Q: What does DFT-r2SCAN give for CoGaS7Sm3 (P6_3, #173)?
A: The electron effective mass mn* (density of states) is 5.0 m0, the effective DOS Nc (T = 300 K) is 2.8e+20 per cm³, the separation between the lowest conduction band and the next one of the same spin is 0.44 eV, the effective mass (holes) is 5.7 m0, the DOS effective mass m*_DOS (holes) is 4.9 m0 and the effective valence band density of states (300 K) is 2.7e+20 per cm³.

Task: estimate the DFT-r2SCAN result for AlF4Tl (C2/c, #15).
Answer: electron effective mass mn* (density of states) 2.6 m0, effective DOS Nc (T = 300 K) 1e+20 per cm³, energy distance from the lowest conduction band to the next 0.00 eV, effective mass (holes) 3.3 m0, DOS effective mass m*_DOS (holes) 10 m0 and effective valence band density of states (300 K) 8.2e+20 per cm³

Q: What does r²SCAN+rVV10 give for Br4CsCuRb (P2_1/m, #11)?
A: The electron effective mass mn* (density of states) is 2.3 m0, the effective DOS Nc (T = 300 K) is 8.7e+19 per cm³, the separation between the lowest conduction band and the next one of the same spin is 0.01 eV, the effective mass (holes) is 1.3 m0, the DOS effective mass m*_DOS (holes) is 3.1 m0 and the effective valence band density of states (300 K) is 1.4e+20 per cm³.

Q: What does r²SCAN+rVV10 give for C12H12Cl4N2Pt (P-1)?
A: The electron effective mass mn* (density of states) is 4.4 m0, the effective DOS Nc (T = 300 K) is 2.3e+20 per cm³, the energy distance from the lowest conduction band to the next is 1.32 eV, the effective mass (holes) is 21 m0, the DOS effective mass m*_DOS (holes) is 22 m0 and the effective valence band density of states (300 K) is 2.6e+21 per cm³.